Computed values

compound  symmetry  case  functional  lowest zone-centre optic mode frequency (negative when imaginary) [cm^-1]
rhombohedral Ba4N2HBr  #166  -  PBEsol  22.32
β-V2O5  #11  +2.4% biaxial (001) strain at constant perpendicular cell length  r2SCAN+D3(BJ)  81.88